cubic Cl6 Re1 Tl2 (Fm-3m, no. 225), (1 1 1)-oriented surface, 5.6 Å thin film | HISS (remark: not the ground state) | computed band gap E_g: 3.55 eV
monoclinic As1 Ge2 Mg2 Sb3 (C2, no. 5) | r2SCAN meta-GGA | computed band gap E_g: 0.71 eV